Cs₂Cu₂Cd₂Se₃S (space group #8)
functional: HSE06 hybrid DFT
shortest distance from Cd to its first shell of neighbours: 2.589 Å
longest distance from Cd to its first shell of neighbours: 2.702 Å

Cd₂ZnWO₆ (space group #14)
functional: HSE06 hybrid DFT
shortest distance from Cd to its first shell of neighbours: 2.248 Å
longest distance from Cd to its first shell of neighbours: 2.790 Å

Pb₆Cd₄Se₄TeS₅ (space group #6)
functional: HSE06 hybrid DFT
shortest distance from Cd to its first shell of neighbours: 2.653 Å
longest distance from Cd to its first shell of neighbours: 3.426 Å

CdClI (space group #11)
functional: HSE06+D3
shortest distance from Cd to its first shell of neighbours: 2.648 Å
longest distance from Cd to its first shell of neighbours: 2.985 Å

CdAsP (space group #5)
functional: r2SCAN meta-GGA
shortest distance from Cd to its first shell of neighbours: 2.860 Å
longest distance from Cd to its first shell of neighbours: 2.981 Å

CdZrSi2O7 (space group C2)
functional: HSE06 hybrid DFT
shortest distance from Cd to its first shell of neighbours: 2.220 Å
longest distance from Cd to its first shell of neighbours: 2.273 Å

Au₄Ag₂Cd₃ (space group #12)
functional: r2SCAN meta-GGA
shortest distance from Cd to its first shell of neighbours: 2.770 Å
longest distance from Cd to its first shell of neighbours: 3.024 Å

MgCd₂Hg₂Te₅ (space group #12)
functional: r2SCAN meta-GGA
shortest distance from Cd to its first shell of neighbours: 2.997 Å
longest distance from Cd to its first shell of neighbours: 3.125 Å

CdMnS₂ (space group #8)
functional: DFT (PBEsol)
shortest distance from Cd to its first shell of neighbours: 2.497 Å
longest distance from Cd to its first shell of neighbours: 2.524 Å